Relaxed structures from a DFT study of interstitial H near the interface of ZrO2/SiO2 on Si(001)

They can include metastable forms and reference structures, such as a clean host or a free molecule. Learned potentials proposed many of the starting structures, and made any amorphous part.

A periodic cell (H5O130Si122Zr33, charge -1), relaxed in HSE06:
290
Lattice="10.8885 0 0 0 10.8885 0 1.0815 -0.3679 38.1182" pbc="T T T"
O 2.864 2.728 0.205
Si 4.044 3.85 0.305
O 8.322 8.119 0.262
Si 9.471 9.266 0.295
Si 1.606 1.726 0.446
Si 2.012 7.049 0.386
Si 7.205 6.974 0.521
Si 4.109 9.393 0.455
Si 7.516 1.796 0.594
Si 9.183 3.574 0.648
Si 0.251 8.143 1.566
Si 8.489 0.019 1.74
Si 2.833 0.055 1.651
Si 5.68 2.78 1.679
Si 3.034 5.463 1.734
Si 8.308 5.386 1.827
Si 5.637 8.194 1.772
Si 0.108 2.758 1.879
Si 4.276 1.383 3.005
Si 9.788 6.796 3.02
Si 1.53 9.53 3.023
Si 1.565 4.161 3.087
Si 7.037 9.575 3.071
Si 9.785 1.295 3.219
Si 6.926 4.105 3.183
Si 4.341 6.803 3.15
Si 5.632 0.03 4.406
Si 2.929 2.744 4.397
Si 2.913 8.191 4.407
Si 8.406 8.169 4.39
Si 8.35 2.709 4.459
Si 0.216 5.49 4.459
Si 0.257 10.836 4.516
Si 5.643 5.468 4.557
Si 1.605 1.377 5.807
Si 6.98 1.368 5.802
Si 4.248 4.086 5.825
Si 9.732 4.095 5.793
Si 1.566 6.85 5.801
Si 7.056 6.84 5.824
Si 4.284 9.547 5.783
Si 9.733 9.502 5.818
Si 8.36 0.003 7.132
Si 0.21 2.732 7.148
Si 2.949 0.023 7.177
Si 5.633 2.733 7.158
Si 2.907 5.479 7.154
Si 8.39 5.453 7.181
Si 0.203 8.163 7.183
Si 5.659 8.195 7.155
Si 4.309 1.384 8.543
Si 9.711 1.369 8.494
Si 1.555 4.122 8.505
Si 6.993 4.089 8.515
Si 4.289 6.818 8.512
Si 1.566 9.536 8.518
Si 7.022 9.554 8.519
Si 9.739 6.814 8.555
Si 11.05 -0.013 9.845
Si 2.948 2.795 9.85
Si 5.687 0.027 9.886
Si 8.339 2.714 9.869
Si 11.094 5.45 9.9
Si 5.642 5.454 9.878
Si 2.946 8.19 9.878
Si 8.36 8.186 9.892
Si 1.555 1.392 11.085
Si 9.674 4.098 11.208
Si 1.577 6.829 11.236
Si 6.978 6.83 11.237
Si 4.35 9.542 11.225
Si 7.015 1.364 11.303
Si 4.306 4.116 11.287
Si 9.697 9.546 11.28
Si 2.963 0.103 12.415
Si 11.048 2.667 12.439
Si 2.959 5.528 12.625
Si 8.333 5.483 12.584
Si 11.098 8.183 12.591
Si 8.316 -0.035 12.711
Si 5.662 2.738 12.667
Si 5.671 8.182 12.664
Si 1.512 4.056 13.715
Si 1.662 9.62 13.746
Si 9.768 1.339 13.931
Si 4.264 1.331 13.953
Si 6.999 4.142 14.018
Si 9.717 6.837 13.953
Si 4.244 6.921 14.089
Si 6.995 9.485 14.181
Si 2.597 2.538 15.083
Si 10.919 5.196 15.08
Si 0.539 0.193 15.156
Si 8.7 2.988 15.179
Si 3.265 8.795 15.233
Si 5.084 10.414 15.248
Si 5.844 5.753 15.351
Si 8.229 7.853 15.508
O 1.547 1.397 15.593
O 9.817 4.1 15.648
O 7.043 6.772 15.766
H 0.802 5.812 16.179
O 2.986 3.377 16.411
O 8.119 2.23 16.491
O 11.164 10.243 16.537
H 5.359 -0.049 16.648
O 2.476 8.698 16.692
O 5.16 5.345 16.761
O 8.882 8.085 16.997
Si 1.248 9.382 17.535
Si 7.859 2.69 18.026
Si 2.538 3.417 17.971
O 6.443 3.476 18.008
O 1.04 4.051 18.113
O 10.006 5.927 18.066
Si 5.31 4.612 18.193
O 11.215 8.243 18.199
Si 9.773 7.516 18.253
O 2.552 1.918 18.525
O 9.21 3.48 18.468
O 3.803 4.192 18.647
Si 10.465 4.503 18.714
O 1.873 10.304 18.692
O 7.577 1.398 18.91
O 5.917 5.555 19.35
Si 1.99 0.8 19.531
O 9.05 7.79 19.691
O 11.398 1.302 19.987
O 6.678 10.059 19.984
Si 7.533 0.531 20.269
O 10.654 4.666 20.292
O 9.109 0.238 20.593
O 2.947 0.633 20.802
Si 6.365 5.206 20.879
O 7.812 4.542 21.095
Si 10.372 1.021 21.194
Si 9.21 8.002 21.304
Zr 5.961 8.834 21.354
O 5.276 4.174 21.52
O 6.961 1.28 21.555
O 6.371 6.672 21.572
O 3.252 5.776 21.71
O 4.108 8.22 21.657
O 10.38 8.946 21.715
Zr 9.649 4.434 21.932
O 9.98 2.373 22.067
O 9.316 6.58 22.132
O 7.862 8.572 22.087
O 2.835 3.192 22.191
O 1.566 7.685 22.22
Si 3.879 4.402 22.266
O 11.148 0.266 22.404
Si 3.06 7.231 22.371
Zr 3.141 1.069 22.73
O 5.432 10.257 22.664
O 11.248 4.794 23.244
Zr 0.769 9.216 23.21
O 2.682 9.978 23.29
H 7.28 2.844 23.431
Zr 7.569 6.743 23.411
Zr 6.711 0.943 23.519
O 4.773 1.881 23.697
O 1.675 1.812 23.811
O 3.82 4.641 23.915
O 6.389 5.177 23.905
O 8.801 4.891 24.035
O 3.41 7.286 24.039
O 8.609 0.865 24.122
Zr 10.494 1.389 24.112
Zr 1.843 3.812 24.231
O 5.902 7.737 24.15
Zr 4.444 9.327 24.307
Zr 10.427 6.023 24.812
O 11.501 7.81 24.774
O 8.762 7.468 24.879
O 11.004 10.531 24.925
Zr 7.327 3.78 25.119
Zr 4.979 6.042 25.069
O 6.135 10.285 25.055
O 3.644 0.267 25.298
O 11.004 3.019 25.343
O 6.637 1.827 25.57
O 1.366 5.464 25.561
Zr 4.534 2.161 25.757
O 2.72 3.022 25.985
O 5.505 4.097 26.036
Zr 2.116 7.309 26.168
O 3.707 8.727 26.177
O 6.717 6.302 26.439
O 3.726 6.055 26.636
O 8.714 9.738 26.575
O 9.801 6.022 26.71
Zr 6.981 -0.158 26.774
Zr 8.344 7.599 26.882
Zr 10.604 10.411 26.939
O 1.534 0.792 27.145
O 7.946 3.767 27.067
O 1.334 9.113 27.089
Zr 3.09 10.458 27.107
O 9.956 1.445 27.164
Zr 0.97 2.732 27.24
O 4.755 0.955 27.469
O 6.582 8.939 27.696
Zr 6.526 4.956 28.028
O 1.849 6.821 28.208
O 10.013 7.947 28.163
O 7.286 1.161 28.302
O 10.413 3.936 28.314
Zr 8.893 2.524 28.502
O 2.272 3.76 28.461
O 4.931 3.739 28.635
Zr 3.386 5.471 28.635
O 8.062 6.197 28.685
Zr 10.001 5.89 28.868
O 5.206 6.474 28.968
O 10.658 10.331 29.048
O 2.852 9.623 29.096
Zr 0.866 8.515 29.17
Zr 5.612 1.895 29.311
Zr 5.816 8.398 29.51
O 0.882 1.908 29.587
O 7.309 3.47 29.57
O 5.43 10.532 29.827
O 3.735 1.519 30.034
O 11.057 6.961 30.301
O 9.23 1.856 30.421
Zr 2.358 2.973 30.362
O 2.884 5.123 30.527
O 7.402 8.246 30.551
Zr 3.65 10.381 30.716
Zr 10.884 0.501 30.758
O 9.578 4.621 30.957
O 4.52 8.527 31.118
O 0.927 9.371 31.083
O 5.866 2.487 31.42
Zr 7.936 3.237 31.546
O 1.968 0.868 31.799
O 1.098 3.701 31.879
Si 7.723 8.435 32.118
O 3.55 3.412 32.231
Si 10.612 4.501 32.175
O 7.107 4.933 32.279
Zr 11.172 7.892 32.331
O 2.452 7.228 32.437
O 9.186 7.891 32.396
O 9.888 0.109 32.478
O 7.466 9.976 32.516
Zr 2.548 5.199 32.633
Si 4.854 2.605 32.685
O 7.839 1.734 32.838
O 11.256 5.835 32.807
O 3.223 9.854 32.913
O 6.553 7.598 32.956
Si 8.42 0.266 33.117
O 4.263 1.138 33.084
Zr 4.109 7.975 33.144
Si 2.755 0.489 33.181
O 4.778 5.959 33.167
O 9.836 3.603 33.317
Si 6.422 5.951 33.287
O 5.445 3.305 34.044
O 11.205 8.721 34.149
O 1.94 0.796 34.511
O 2.451 5.232 34.606
O 8.276 0.079 34.745
O 7.226 5.843 34.709
Si 10.024 3.445 34.956
O 3.448 7.636 35.021
O 11.541 2.89 35.336
O 8.836 2.506 35.487
O 9.657 4.906 35.537
O 9.288 7.458 35.474
O 3.51 2.527 35.56
Si 5.132 2.792 35.565
Si 2.474 6.477 35.628
Si 10.778 8.139 35.575
O 6.231 1.582 35.729
Si 1.981 1.947 35.653
Si 8.508 6.057 35.685
Si 7.841 1.252 35.758
O 11.861 7.005 35.957
O 5.447 3.788 36.827
O 10.811 9.218 36.826
O 1.897 1.241 37.116
O 2.898 5.9 37.097
O 7.869 6.007 37.183
O 8.166 0.788 37.267
H 10.752 3.634 37.443
H 5.839 9.6 37.366
O 4.102 7.899 38.109

A periodic cell (H9O260Si244Zr66, charge +1), relaxed in HSE06:
579
Lattice="10.8885 10.8885 0 -10.8885 10.8885 0 1.0815 -0.3679 38.1182" pbc="T T T"
O -2.559 8.104 0.227
O -8.029 13.605 0.161
O 2.863 13.607 0.181
O -2.559 18.992 0.236
Si -1.421 9.26 0.292
Si -6.854 14.73 0.302
Si 4.037 14.734 0.325
Si -1.423 20.151 0.304
Si 1.601 1.718 0.43
Si 2.006 7.041 0.402
Si 4.106 9.374 0.45
Si 1.604 12.609 0.449
Si 2.012 17.938 0.404
Si -3.678 6.966 0.523
Si -6.776 9.382 0.452
Si -3.679 17.855 0.529
Si -1.704 3.568 0.643
Si -3.378 12.677 0.597
Si 7.513 12.681 0.606
Si -1.704 14.454 0.643
Si 0.249 8.143 1.574
Si -8.054 10.938 1.641
Si 2.836 10.932 1.646
Si 0.251 19.032 1.576
Si 3.033 5.449 1.738
Si -2.403 10.899 1.739
Si 8.483 10.9 1.747
Si -5.212 13.663 1.677
Si 5.678 13.662 1.691
Si 3.03 16.344 1.748
Si -2.572 5.38 1.827
Si -5.247 8.186 1.772
Si 5.639 8.186 1.774
Si -2.569 16.267 1.827
Si 0.11 2.752 1.871
Si 0.109 13.644 1.881
Si -1.096 6.788 3.02
Si -9.352 9.531 3.021
Si 1.534 9.528 3.023
Si -6.612 12.262 2.998
Si 4.277 12.258 3.004
Si -1.095 17.677 3.022
Si 1.566 4.148 3.087
Si 4.346 6.791 3.148
Si -3.849 9.565 3.071
Si 7.036 9.565 3.075
Si 1.564 15.041 3.096
Si -1.097 1.288 3.214
Si -3.957 4.103 3.184
Si -6.54 6.796 3.151
Si -1.1 12.174 3.214
Si -3.96 14.99 3.176
Si -7.97 8.188 4.406
Si -2.477 8.16 4.392
Si 2.918 8.184 4.406
Si -5.254 10.913 4.403
Si 5.636 10.911 4.41
Si -7.954 13.622 4.397
Si 2.935 13.622 4.401
Si -2.477 19.048 4.394
Si -2.531 2.704 4.458
Si 0.221 5.481 4.459
Si -10.624 10.832 4.516
Si 0.262 10.831 4.517
Si -2.535 13.593 4.454
Si 0.219 16.374 4.465
Si -5.239 5.463 4.559
Si -5.239 16.348 4.556
Si -1.148 4.087 5.792
Si 4.258 4.075 5.821
Si -3.825 6.832 5.824
Si 1.574 6.838 5.798
Si -6.597 9.541 5.779
Si -1.146 9.492 5.815
Si 4.291 9.537 5.781
Si -3.902 12.25 5.796
Si 6.99 12.248 5.8
Si -9.275 12.256 5.807
Si 1.611 12.255 5.807
Si -1.153 14.976 5.79
Si 4.259 14.965 5.825
Si -3.825 17.717 5.823
Si 1.575 17.733 5.8
Si -1.144 20.382 5.815
Si 0.222 2.725 7.15
Si -2.52 10.886 7.127
Si 8.373 10.884 7.132
Si 0.217 13.614 7.147
Si -2.487 5.446 7.182
Si 2.919 5.468 7.151
Si -5.221 8.19 7.154
Si 0.214 8.154 7.182
Si 5.669 8.186 7.155
Si -7.93 10.903 7.18
Si 2.958 10.901 7.179
Si -5.246 13.612 7.159
Si 5.647 13.614 7.161
Si -2.489 16.333 7.184
Si 2.917 16.36 7.152
Si 0.215 19.046 7.186
Si -1.163 1.361 8.493
Si -3.879 4.081 8.516
Si 1.572 4.112 8.504
Si -6.588 6.811 8.508
Si 4.302 6.806 8.508
Si -9.31 9.529 8.52
Si 1.579 9.523 8.515
Si 7.038 9.541 8.515
Si -3.857 9.551 8.513
Si -1.167 12.249 8.488
Si -6.568 12.261 8.545
Si 4.323 12.262 8.541
Si -3.885 14.966 8.513
Si 1.565 15.003 8.501
Si -1.137 6.805 8.554
Si -1.136 17.693 8.554
Si 0.176 10.868 9.838
Si 11.065 10.87 9.85
Si 2.959 13.675 9.845
Si -2.527 2.711 9.874
Si 2.962 2.782 9.855
Si -5.232 5.449 9.875
Si 0.227 5.442 9.898
Si 5.655 5.442 9.878
Si -7.929 8.18 9.881
Si -2.516 8.186 9.884
Si 2.961 8.177 9.878
Si 8.375 8.175 9.896
Si -5.19 10.905 9.893
Si 5.706 10.905 9.883
Si -2.538 13.591 9.869
Si 0.22 16.329 9.902
Si 1.57 1.382 11.094
Si 1.572 12.266 11.077
Si -1.182 4.091 11.21
Si -3.897 6.834 11.223
Si 1.596 6.817 11.239
Si 6.997 6.811 11.234
Si -6.527 9.528 11.228
Si 4.372 9.525 11.215
Si -1.198 14.97 11.203
Si 1.595 17.707 11.238
Si 4.325 4.102 11.289
Si -1.176 9.542 11.273
Si 9.714 9.538 11.282
Si -3.857 12.243 11.306
Si 7.037 12.243 11.296
Si 4.318 14.998 11.278
Si -7.917 10.974 12.425
Si 2.989 10.981 12.402
Si 0.178 13.538 12.432
Si 0.19 2.663 12.458
Si -2.525 5.5 12.56
Si 2.978 5.511 12.628
Si 0.229 8.183 12.586
Si -2.542 16.344 12.585
Si 2.976 16.405 12.629
Si 0.224 19.057 12.596
Si -5.201 8.171 12.668
Si 5.696 8.167 12.656
Si -2.552 10.845 12.713
Si 8.339 10.851 12.713
Si -5.207 13.615 12.678
Si 5.682 13.621 12.652
Si 1.547 4.049 13.745
Si 1.69 9.61 13.734
Si 1.531 14.927 13.705
Si -9.218 9.6 13.762
Si -1.093 12.21 13.93
Si 4.292 12.209 13.937
Si 9.79 12.22 13.941
Si -1.155 17.696 13.944
Si -3.86 4.155 13.969
Si -1.152 6.846 13.951
Si -6.61 12.207 13.953
Si -3.86 15.001 14.04
Si -6.626 6.908 14.098
Si 4.273 6.901 14.078
Si -3.877 9.481 14.176
Si 7.016 9.475 14.166
Si 2.622 2.513 15.109
Si -2.164 3.023 15.138
Si 0.053 5.209 15.076
Si 0.58 11.076 15.146
Si 2.625 13.411 15.064
Si 0.05 16.057 15.073
Si 0.558 0.182 15.175
Si -7.6 8.785 15.239
Si 3.294 8.77 15.206
Si -5.784 10.408 15.248
Si 5.106 10.401 15.234
Si -2.151 13.845 15.205
Si -4.994 5.743 15.331
Si 5.875 5.739 15.353
Si 8.245 7.835 15.482
Si -2.644 7.86 15.51
O 1.56 1.386 15.626
O 1.577 12.282 15.615
O -1.051 4.116 15.663
O -1.037 14.961 15.685
O -3.813 6.765 15.8
O 7.062 6.762 15.803
H 0.808 5.831 16.186
H 0.842 16.681 16.156
O 3.045 14.252 16.394
O 3.038 3.285 16.478
O 0.315 10.231 16.532
O -2.704 13.075 16.54
O 8.079 13.21 16.462
H 5.377 10.823 16.639
O 0.309 21.136 16.577
O 2.502 8.64 16.671
O -8.373 8.689 16.717
H -5.508 10.831 16.651
O 5.255 16.148 16.75
O 5.191 5.319 16.774
O -2.003 8.121 17.018
O -1.968 18.977 16.972
Si 1.292 9.354 17.497
Si 1.29 20.264 17.548
Si 2.585 14.29 17.939
Si 2.556 3.399 18.013
Si 7.901 13.609 18.002
O -4.434 14.3 18.017
O -0.826 16.803 18.005
O 1.067 4.077 18.111
O -0.894 5.964 18.085
Si -2.991 13.562 18.051
O 1.074 14.889 18.095
O 0.355 8.255 18.217
O 6.455 14.312 18.191
Si -5.552 15.453 18.183
Si 5.336 15.487 18.202
Si -1.073 18.388 18.196
O 0.359 19.132 18.225
Si -1.1 7.561 18.253
O -1.649 3.503 18.484
O 2.645 12.794 18.517
O -1.664 14.389 18.51
O 2.503 1.948 18.693
O 3.832 4.174 18.682
Si -0.395 4.541 18.683
O -8.959 10.283 18.727
O 1.96 10.266 18.651
O 3.821 15.09 18.65
Si -0.38 15.388 18.661
O 7.721 12.241 18.831
O -3.242 12.329 19.04
O 5.982 5.482 19.36
O -4.969 5.579 19.357
Si 2.044 11.655 19.463
Si -8.956 11.645 19.597
O -1.824 18.604 19.647
O -1.788 7.866 19.724
O 6.647 10.088 19.948
O 0.547 12.153 19.888
O 0.385 1.145 19.972
O -4.178 10.101 20.082
Si 7.492 11.436 20.175
O -0.17 15.603 20.244
O -0.198 4.721 20.27
Si -3.277 11.436 20.369
O -1.705 11.102 20.686
O 2.939 11.488 20.79
Si -4.531 5.213 20.876
O 8.927 11.172 20.854
Si -4.503 16.009 20.888
O -8.096 11.494 20.953
Si -0.583 1.027 21.235
O -3.095 4.546 21.162
Zr 6.07 8.705 21.247
Si -0.398 11.907 21.155
H 6.139 13.05 21.174
O -3.046 15.419 21.226
Si -1.605 18.833 21.241
Si -1.685 8.047 21.335
Zr -4.92 8.828 21.374
O 6.782 12.359 21.381
O -5.617 14.996 21.521
O 5.265 15.023 21.494
O 6.331 6.591 21.585
O -4.561 6.671 21.588
O -0.476 19.854 21.593
O 3.28 5.771 21.736
O -3.807 12.139 21.716
O 3.307 16.704 21.747
Zr -1.179 4.502 21.901
O -0.564 8.997 21.88
Zr -1.108 15.342 21.893
O -0.878 2.443 22.027
O -6.769 8.29 21.997
O 4.223 8.251 21.992
O 7.909 8.462 22.003
O -0.788 13.273 22
O -1.588 6.607 22.125
O -3.062 8.58 22.113
O -1.466 17.452 22.132
O 1.643 7.805 22.191
O 2.769 14.125 22.198
O 2.814 3.175 22.251
Si 3.887 4.365 22.28
Si 3.869 15.283 22.267
O 1.536 18.569 22.266
Si 3.066 7.196 22.444
O 0.462 11.234 22.375
O 10.982 11.178 22.499
Si 3.015 18.105 22.48
O 5.808 10.054 22.65
O -5.499 10.302 22.661
Zr 2.947 12.003 22.697
Zr -7.807 11.947 22.858
O 0.386 4.855 23.233
O 4.795 12.553 23.201
Zr 0.667 20.118 23.207
Zr 0.791 9.275 23.259
O 0.409 15.702 23.265
Zr -3.321 6.673 23.422
O -8.343 9.976 23.38
Zr -3.276 17.459 23.366
O 2.753 10.05 23.454
Zr -4.318 11.777 23.608
Zr 6.475 11.754 23.651
O -6.034 12.83 23.671
O 1.545 1.844 23.834
O 3.851 4.593 23.93
O -4.456 5.068 23.927
O 1.59 12.824 23.925
O 3.869 15.49 23.921
O -4.407 15.871 23.948
O -2.055 4.889 24.025
O -2.022 15.753 24.017
Zr -0.507 1.562 24.128
O 3.377 7.189 24.101
Zr 4.552 9.116 24.118
Zr -0.428 12.498 24.092
O 8.294 12.847 24.07
O -2.466 12.897 24.108
O 3.329 18.12 24.15
O 5.936 7.557 24.177
O -5.015 7.661 24.152
Zr -6.472 9.247 24.231
Zr 1.83 3.858 24.258
Zr 1.88 14.782 24.328
Zr -0.475 6.048 24.845
O 0.607 7.852 24.753
O -0.203 10.67 24.838
Zr -0.485 16.921 24.843
O 0.538 18.749 24.773
O -2.158 7.462 24.881
O 10.597 10.638 24.885
O -2.188 18.3 24.859
O -4.695 10.195 25.002
Zr 5.047 5.901 25.112
O 6.087 10.25 25.061
Zr 7.43 14.546 25.11
Zr 5.008 16.888 25.116
O -7.225 11.233 25.183
Zr -3.366 14.504 25.164
O 0.081 3.125 25.363
O 0.061 14.022 25.413
O 3.641 11.631 25.516
O 6.297 12.746 25.492
O 1.385 5.516 25.555
O -4.322 12.595 25.621
O 1.353 16.431 25.592
Zr -6.367 13.089 25.821
O 2.696 3.038 25.988
O 3.688 8.848 26.008
Zr 2.163 7.348 26.129
O -7.211 8.802 26.138
O 2.663 14.077 26.112
O -5.309 14.904 26.075
O 5.568 15.064 26.084
Zr 2.103 18.261 26.131
Zr 4.495 13.268 26.402
O -4.186 6.313 26.458
O 6.691 6.261 26.477
O 3.77 6.082 26.643
O 8.547 9.729 26.629
O -2.289 9.788 26.631
O -1.105 6.018 26.717
O -1.123 16.911 26.731
O 3.715 16.983 26.655
Zr -2.588 7.597 26.898
Zr 8.29 7.559 26.889
Zr 10.453 10.429 26.936
Zr -0.368 10.462 26.935
Zr -4.092 10.653 26.881
O 1.439 0.806 27.007
O -2.943 3.714 27.01
O 1.273 9.149 27.001
Zr -7.896 10.496 27.045
Zr 3.024 10.502 27.008
Zr 6.715 10.58 26.959
O 1.235 20.042 27.018
O 1.432 11.716 27.108
O 9.908 12.374 27.134
O -2.907 14.646 27.066
O -0.99 12.375 27.173
Zr 0.925 2.746 27.269
Zr 0.909 13.654 27.307
O -6.195 11.784 27.456
O -4.394 8.828 27.709
O 4.828 11.574 27.671
O 6.447 8.798 27.765
Zr -4.4 15.794 28.044
Zr 6.482 15.772 27.996
O 1.895 6.893 28.177
O -0.929 7.947 28.164
O 1.838 17.803 28.209
O -0.95 18.848 28.173
O -0.52 3.939 28.325
O -3.646 12.035 28.315
O 7.327 11.965 28.304
O 4.996 14.188 28.336
O -0.512 14.835 28.372
O 2.242 3.772 28.451
Zr 8.881 13.388 28.548
O 2.275 14.668 28.52
Zr 3.337 5.481 28.644
Zr -2.02 13.384 28.567
O -5.99 14.547 28.61
O -2.878 6.155 28.665
Zr 3.245 16.443 28.657
O -2.883 17.075 28.698
Zr -0.941 5.889 28.9
Zr -0.956 16.78 28.928
O -5.715 6.295 28.983
O 5.193 6.369 29.021
O -8.141 9.701 29.021
O 2.811 9.669 29.03
O -0.275 10.347 29.029
O 10.578 10.371 29.033
Zr 0.839 8.533 29.129
Zr 0.778 19.447 29.154
Zr -5.299 12.775 29.361
O 0.873 1.901 29.531
Zr -5.122 8.29 29.543
Zr 5.68 12.581 29.479
Zr 5.763 8.276 29.626
O 0.883 12.795 29.585
O 7.279 14.33 29.573
O -3.601 14.357 29.578
O -5.498 10.453 29.788
O 5.454 10.473 29.986
O -7.17 12.389 30.037
O 3.736 12.371 30.077
O 0.172 6.97 30.262
O 0.148 17.861 30.284
Zr 2.337 2.968 30.365
O 9.226 12.757 30.44
Zr 2.362 13.84 30.414
O 2.854 5.113 30.52
O -1.661 12.748 30.45
O -3.527 8.204 30.557
O 7.382 8.18 30.603
O 2.931 15.991 30.552
Zr -7.284 10.347 30.669
Zr 3.564 10.336 30.71
Zr -0.009 11.382 30.77
Zr 10.871 11.398 30.774
O -1.335 4.647 30.933
O -6.477 8.452 31.044
O 0.949 9.38 31.046
O -1.345 15.541 30.954
O 4.396 8.448 31.096
O 0.885 20.277 31.06
O -5.043 13.378 31.423
O 5.839 13.403 31.463
Zr -2.976 14.143 31.593
Zr 7.918 14.157 31.589
O 1.941 0.881 31.774
O 1.953 11.762 31.808
O 1.063 3.691 31.857
O 1.067 14.606 31.862
Si -3.18 8.424 32.121
O 3.526 3.407 32.218
Si -0.303 4.506 32.157
Si 7.712 8.415 32.167
Si -0.307 15.403 32.174
O -3.811 4.958 32.273
Zr 0.283 7.898 32.334
O 3.508 14.28 32.278
O -3.822 15.833 32.282
O -1.709 7.883 32.362
O -1.713 18.756 32.424
Zr 0.272 18.792 32.359
O 2.417 7.219 32.469
O -3.429 9.972 32.487
O 7.467 9.966 32.516
O -1.013 10.983 32.468
O 9.876 11.002 32.476
O 2.416 18.116 32.452
Zr 2.523 5.192 32.657
Si -6.06 13.493 32.694
Si 4.828 13.496 32.739
Zr 2.522 16.086 32.669
O 0.347 5.836 32.783
O -3.065 12.61 32.823
O 7.82 12.613 32.811
O 0.344 16.731 32.806
O -7.686 9.854 32.854
O 3.2 9.851 32.899
O -4.365 7.608 32.958
O 6.517 7.602 32.993
Si -2.483 11.143 33.118
Si 8.406 11.152 33.127
O -6.644 12.02 33.062
O 4.257 12.019 33.115
O 4.744 5.958 33.181
Zr -6.819 7.975 33.17
Zr 4.068 7.969 33.201
Si -8.151 11.379 33.157
Si 2.748 11.379 33.197
O 4.748 16.857 33.169
O -1.102 3.61 33.281
Si 6.388 5.947 33.318
Si -4.497 5.96 33.304
O -1.094 14.495 33.294
O -5.46 14.194 34.036
O 0.291 8.717 34.134
O 5.434 14.212 34.069
O 0.296 19.621 34.153
O 1.923 0.784 34.484
O 1.923 11.676 34.516
O 2.421 5.22 34.61
O 2.435 16.124 34.618
O -3.688 5.846 34.711
O -2.635 10.958 34.736
O 8.253 10.974 34.745
O -3.682 16.719 34.719
Si -0.892 3.442 34.939
O 3.405 7.619 35.036
Si -0.887 14.327 34.951
O 3.415 18.526 35.013
O 0.628 2.877 35.285
O 0.634 13.773 35.302
O -1.633 7.465 35.445
O 3.488 2.525 35.519
O -1.248 4.912 35.496
O -2.08 13.385 35.454
O 3.489 13.425 35.546
O 8.8 13.4 35.452
O -1.247 15.793 35.515
O -1.623 18.346 35.457
Si 1.96 1.938 35.636
Si -0.144 8.14 35.573
Si -5.777 13.674 35.567
Si 5.113 13.685 35.596
Si -0.139 19.034 35.587
Si -2.398 6.058 35.686
Si 2.427 6.456 35.654
O -4.68 12.46 35.706
O 6.207 12.468 35.729
Si 1.963 12.835 35.661
Si -2.394 16.942 35.696
Si 2.445 17.366 35.653
Si -3.07 12.132 35.76
Si 7.817 12.144 35.771
O 0.925 6.985 35.928
O 0.942 17.889 35.937
O -0.085 9.216 36.813
O -5.455 14.674 36.814
O 5.438 14.685 36.841
O -0.088 20.11 36.826
O 1.883 1.237 37.093
O 2.853 5.889 37.111
O 1.883 12.132 37.115
O 2.875 16.795 37.107
O -3.02 5.995 37.18
O -3.024 16.885 37.187
O -2.733 11.677 37.26
O 8.163 11.686 37.267
H -0.154 3.62 37.425
H -5.048 9.584 37.358
H 5.833 9.578 37.355
H -0.144 14.508 37.431
O -6.779 7.885 38.095
O 4.105 7.874 38.09
